Task: estimate the DFT-PBEsol result for N substituting for S complexed with a vacant S site (N$_{S}$–Va$_{S}$) in molybdenite (MoS$_{2}$) (P6$_{3}$/mmc, hexagonal) (2H polytype, at the measured lattice, charge -1, C3v symmetry).
Answer: average N–Mo bond length over 3 bonds to the defect N 1.940 Å